First-principles data

At the DFT-r2SCAN level, a Ga atom (with a share of the trapped electrons; neighbours O at 1.87, 1.87 and 1.89 Å; nearest metal Ga at 2.50 Å; 1.58 Å from the defect) at an O vacancy with one H 2.3 Å away (charge -1; as H on metal; the missing O was bonded to 2 Ga and 1 Zn; the metals nearest to the vacant site are Ga at 1.6 Å, Ga at 1.8 Å, Zn at 2.5 Å, Zn at 2.9 Å and Zn at 3.3 Å) in non-crystalline Ga-Zn oxide of metal composition Ga:Zn = 1:5 (remark: such values missed their lab check; a learned potential made the glass; metals trap two of the electrons, and in HSE06 such forms are almost never as stable as charge +1) shows a C_Q(⁷¹Ga) of -12.1 MHz and an asymmetry parameter of the nuclear quadrupole interaction of 0.45. At the DFT (LDA) level, Bi/K co-doped perovskite SrHfO3 (1 Bi_Sr + 1 K_Sr per 8 f.u.) (most favorable arrangement found, cell and ions relaxed, space group Pm, pseudo-cubic axes with a ≤ b ≤ c, monodomain fixed-strain response at 0 K) (remark: not checked against measurements; the cell is polar, so this may be a frozen ferroelectric's response) shows an a-axis large-signal dielectric constant κ for a ±1 MV/cm field swing of 48.5, a P_a(1 MV/cm) − P_a(0) of 4.20 μC/cm² and an ESD at 1 MV/cm along a of 2.22 J/cm³. According to DFT-HSE06, a pair made of substitutional tungsten on the hafnium site and an oxygen-site vacancy in ordered Hf0.5Zr0.5O2 in Pc, no. 7 (polar orthorhombic phase, Hf and Zr in alternate (001) planes, charge +1, spin 1/2, on the O site with 2 Hf and 2 Zr at a mean 2.19 Å, about C1 symmetry, nucleus: Zr with 6 O at 2.03 to 2.34 Å, 3.35 Å from the atom with the most spin) has a Voronoi spin population of the atom of -0.009 electrons, a s-orbital spin population in the atom's PAW sphere of -0.001 electrons, a p-projected spin magnetization within the atom's PAW sphere of -0.001 electrons and a d contribution to the site's PAW-sphere spin magnetisation of -0.001 electrons. According to r2SCAN+rVV10 with PBEsol's Born charges and ε∞, Bi/K co-doped perovskite CaTiO3 (1 Bi_Ca + 1 K_Ca per 8 f.u.) (most favourable arrangement found, vanishing stress tensor, Pmm2, pseudocubic setting a ≤ b ≤ c, single domain at 0 K, mechanically clamped) (remark: this method missed its lab check; the perovskite cell's tilts and polarity may come from its cation order; a very soft mode makes the permittivity uncertain along one axis; functionals disagree over twofold along one direction; functionals give different space groups; the cell is polar, so this may be a frozen ferroelectric's response; r2SCAN+rVV10 overestimates undoped CaTiO3's permittivity) has a lowest principal static dielectric constant of 28.0, an intermediate principal component of the diagonalized static dielectric tensor of 152 and a largest principal zero-frequency dielectric constant of 448. According to LAK with a full core hole on r2SCAN geometries, an O atom (neighbours In at 2.14 Å (which has 6 O), In at 2.21 Å (5 O), In at 2.27 Å (5 O), In at 2.36 Å (5 O); 1.92 Å from the defect) at an O vacancy (charge +2; the missing O was bonded to 2 In and 1 Zn; nearest metals In at 1.9 Å, Zn at 2.0 Å, In at 2.2 Å, In at 3.0 Å and In at 3.2 Å) in non-crystalline In-Zn oxide of metal composition In:Zn = 5:1 (remark: such values missed their lab check; a learned potential made the glass; the structure isn't a minimum in HSE06) has an O K-edge XANES onset shift (same atom, with defect minus without) of 0.13 eV and a shift of the intensity-weighted mean energy of the O K-edge absorption vs. the same atom with the defect absent of -0.59 eV. At the DFT-PBEsol level, Pbca-ZrO2 (antipolar orthorhombic polymorph) (in-plane lattice fixed to the polar phase's (101) plane at +1% biaxial strain, most stable orientation of this phase) (remark: not checked against measurements) shows a smallest pseudocubic lattice constant of 5.043 angstrom, a second-longest pseudocubic lattice parameter of 5.101 angstrom and a longest pseudocubic axis of 5.269 angstrom. According to DFT-r2SCAN, an O atom (bonded to 1 In, 1 Ga and 2 Zn; to 1 Ga and 2 Zn without the defect; 3.65 Å from the defect) at an O vacancy (charge +2; the missing O was bonded to 2 In and 2 Zn; nearest metals Zn at 1.8 Å, In at 2.3 Å, In at 2.3 Å, Zn at 2.8 Å and Ga at 3.3 Å) in non-crystalline In–Ga–Zn oxide with [In]:[Ga]:[Zn] = 1:1:2 (remark: not checked against measurements; a learned potential made the glass; without the cell's charged background, about 0.2 eV higher per unit of positive charge; with the core hole its sign may differ) has an O 1s XPS binding energy shift (initial-state approximation) referenced to the mean of all O sites in the defect-free film of 0.49 eV and an initial-state O 1s core-level shift (CLS) from the same atom's binding energy in the pristine structure of 0.89 eV. At the r2SCAN-D4//ωB97X-D3(BJ) level, the gas-phase dissociative electron attachment e⁻ + AsMe2(tBu) → AsMe2 + tBu⁻ (remark: not checked against measurements) shows a 0 K thermochemical limit for the reaction of 2.36 eV. According to DFT-r2SCAN, a pair made of substitutional gallium on the aluminum site and an oxygen-site vacancy in alpha-alumina in R-3c, no. 167 (defect charge of -2) has a mean Bader charge on 2 O atoms at 2.0 Å from the defect centre of -1.61 e, a Bader charge of one O atom 2.2 Å from the defect center of -1.64 e, a Bader charge of one O atom 2.5 Å from the defect center of -1.66 e, a Bader charge of one Al atom 2.5 Å from the defect center of 2.41 e, a Bader charge of one O atom 2.6 Å from the defect center of -1.65 e and an Al QTAIM charge (single atom, 2.8 Å from the defect centre, lower-valued of 2 site types there) of 2.31 e. According to r2SCAN+rVV10 on rev-vdW-DF2 geometries, an ordered monolayer of C6H6O (R-OH → RO* + ½ H2, R = phenyl) on bare Al(111) surface (grafting density 4.84 molecules/nm², 2 per simulation cell) (remark: not checked against measurements) has a φ (uncoated substrate) of 4.16 eV. At the PBEsol at r2SCAN's lattice level, a pair made of substitutional yttrium on the calcium site and a hydrogen interstitial defect in fluorite calcium fluoride (charge 0, C4v symmetry, local vibrational mode: the 3rd highest of 3, mostly of atoms other than the defect's H) (remark: may lie within the host's longitudinal optical band) shows a harmonic vibrational wavenumber of 438 cm-1. According to PBE0-D3(BJ)/SMD//B3LYP-D4, the aqueous oxidation of the Si-Sb bond of SiH2(OH)-SbH2 (a cluster model of antimony-doped silicon) by ClO⁻ (3 further explicit waters, etchant at 1 mol/L, one-step oxidation) (remark: this method missed its lab check; only the oxidant's O transfer was searched, and its Cl transfer may be much faster) has a Gibbs free energy barrier at 25 °C (largest rise from the reactants or any preceding minimum) of 43.0 kJ/mol and a per-bond log10 TST rate (rate in s⁻¹) for 1 M etchant at T = 25 °C of 5.3. According to ωB97X-V, an intermediate of the gas-phase ligand exchange Co(CH2CHCH2)(CO)3 + AlI3 → CoI(CO)3 + Al(CH2CHCH2)I2 (singlet, with both the old and the new bonds) has a Hirshfeld fragment charge (first reactant) of 0.19 e. According to r2SCAN on HSE06 geometries, a pair made of substitutional lithium on the gallium site and substitutional zinc on the gallium site in wurtzite gallium nitride (charge -1, spin 1, about Cs symmetry, nucleus: Ga with 4 N at 1.90 to 1.95 Å, 1.95 Å from the atom with the most spin, mean of 2 alike) (remark: the isotropic part lacks core polarization; in a test radical the isotropic part was over 25% off the all-electron value) has a Fermi contact term for ⁶⁹Ga of -50.6 MHz and an axial hyperfine coupling constant b of ⁶⁹Ga (with A∥ = a + 2b) of 0.85 MHz. At the LDA on r2SCAN+rVV10 geometries level, a shorted capacitor of polar (Pca21) Hf0.5Zr0.5O2 (001) between Mo(110) electrodes (8 cation planes thick, ordered alloy, bcc Mo strained to fit the film, abrupt single-domain model, polarization counted from cubic fluorite, with Mg in place of all the outermost cations and 1 O removed for each outermost cation at its top interface, polarized away from the top interface) (remark: not checked against measurements; the film became distorted at an interface) shows an out-of-plane internal field E_int in the film (positive if parallel to the polarization) of -6.0 MV/cm. At the transition-state theory on ωB97M-V//r2SCAN+rVV10 level, the reaction O-Ga(NMe2)2* + H → O-Ga(NMe2)* + HNMe2 (ligand's removal by a hydrogen atom; following O-H* + Ga(NMe2)3 → O-Ga(NMe2)2* + HNMe2; the grafted Ga is bonded to one O and one OH of the surface) on α-cristobalite SiO2(101) surface with a single-silanol density of 4.9 nm⁻² (1.63 nm² supercell) (remark: not checked against measurements; the saddle may be that of another motion) shows a log10 of the rate in s⁻¹ per unoccupied site for gas-phase reactant at 1 Torr crossing the barrier at 100 °C of 2.7, a log10 of the rate in s⁻¹ per unoccupied site for gas-phase reactant at 1 Torr crossing the barrier at 200 °C of 3.3, a log10 of the rate in s⁻¹ per unoccupied site for gas-phase reactant at 1 Torr crossing the barrier at 300 °C of 3.7 and a log10 of the rate in s⁻¹ per unoccupied site for gas-phase reactant at 1 Torr crossing the barrier at 400 °C of 3.9. According to r2SCAN+rVV10, the etch step (*Si)(*SiF)SiF2 + F(g) → (*Si)SiF3 + *SiF• (F• breaking the Si-Si chain bond; once the site has reacted with 1 F2) on Si(110), with one F on each top Si atom (1.25 nm² cell) has a change in zero-point energy from the separated reactants to the product of 0.07 eV. At the LC-ωPBE-D3(BJ)/SMD//B3LYP-D4 level, Ge–O bond breaking by H3PO4(aq) in the oxide of SiGe modeled as a Ge(OH)3-OSiH3 cluster (2 additional explicit H₂O, etchant at 1 mol L⁻¹, associative reaction path) (remark: this method missed its lab check) shows a Gibbs free energy barrier at 25 °C (largest rise from the reactants or any preceding minimum) of 42.9 kJ/mol and a per-bond log10 TST rate (rate in s⁻¹) for 1 M etchant at T = 25 °C of 5.3. At the HSE06 ΔSCF level, an O atom (bonded to 2 Al at 1.94 to 1.96 Å and 2 Ga at 2.01 to 2.07 Å; 4.4 Å from the defect's centre; 0.8 Å into the amorphous Al2O3 from the interface at the Ga face (0001) of GaN) at an N vacancy with added 2 F (charge +1; 1.1 Å into the GaN from the interface at the Ga face (0001) of GaN) in a stack of Al2O3 on (0001) GaN (remark: atoms' shifts narrowly missed their lab check; one small model of the interface; the glass has partly ordered; includes a wider rearrangement of the stack) shows an O 1s core-level shift with respect to the mean binding energy in the interior of a-Al2O3 without the defect of -0.48 eV. According to DFT-PBEsol, the RP-type layered perovskite Ba4Ti3O10 (stress-free, space group Fmm2, the ideal Ruddlesden-Popper cell's axes a ≤ b) (remark: the same calculation in PBEsol on the r2SCAN+rVV10 structure missed its lab check) has an ε_∞,aa of 5.64, an ε^∞_bb of 5.64 and an electronic (ion-clamped) permittivity along c of 5.65. According to HISS, S on C's site with added H near the interface of SiO2 on 4H-SiC(11-20) (2.2 Å into the 4H-SiC from interface 1) (remark: one site in one model; shallow levels aren't counted; includes a wider rearrangement of the stack) has a thermodynamically stable charge state with E_F at the 4H-SiC valence band maximum of 2 e and a thermodynamically stable charge state with the Fermi level at the 4H-SiC CBM of -1 e. At the DFT-r2SCAN level, an O atom (bonded to 3 In and 1 Zn; 3.78 Å from the defect) at an O vacancy holding one H (charge -1; as H on metal; the missing O was bonded to 3 In and 1 Zn; nearest metals In at 1.8 Å, In at 2.2 Å, Zn at 2.2 Å, In at 2.3 Å and Zn at 3.7 Å) in non-crystalline In–Ga–Zn oxide with [In]:[Ga]:[Zn] = 2:1:2 (remark: such values missed their lab check; a learned potential made the glass; it may ionize in a larger cell; metals trap two of the electrons, and in HSE06 such forms are almost never as stable as charge +1) shows a ¹⁷O QCC (C_Q) of 1.96 MHz and an asymmetry parameter of the nuclear quadrupole interaction of 0.34. According to DD-r2SCAN, a pair made of substitutional barium on the hafnium site and an oxygen-site vacancy in baddeleyite-type hafnium oxide (O sublattice position coordinated by 3 Hf atoms, mean separation 2.08 Å, total spin magnetization 1 μB (charge state -1), 0 μB (charge state -2)) (remark: the host also self-traps holes; such values missed their lab check) has an emission FWHM at 0 K for hole capture in charge state -2 of 0.48 eV. At the r2SCAN ΔSCF on HSE06 geometries level, a Si atom (bonded to 4 O at 1.59 to 1.65 Å; 2.5 Å from the defect's centre; 2.6 Å into the amorphous SiO2 from the interface) at interstitial O (charge 0; 1.6 Å into the amorphous SiO2 from the interface) in a stack of amorphous SiO2 on amorphous InGaZnO4 (remark: atoms' shifts narrowly missed their lab check; one small model of the interface; the frozen core made Si's shifts 12% too large in test molecules) shows a XPS binding-energy shift of Si 2p from the same atom's defect-free value of -0.30 eV.